Computed values

* reduced-density amorphous InGaZnO4 (ρ = 5.53 g cm⁻³), Ga atom (bonded to 4 O; 3.64 Å from the defect) at interstitial H (charge -1; as H on metal; nearest metals Zn at 1.7 Å, In at 1.9 Å, Ga at 3.1 Å, Ga at 3.4 Å and Zn at 3.4 Å): DFT-r2SCAN (remark: not checked against measurements; a learned potential made the glass; usually not the lowest form at this charge; without the cell's charged background, about 0.2 eV higher per unit of positive charge; with the core hole its sign may differ) Ga 1s XPS binding energy shift (initial-state approximation) referenced to the mean of all Ga sites in the defect-free film 0.03 eV, initial-state Ga 1s core-level shift (CLS) from the same atom's binding energy in the pristine structure -0.02 eV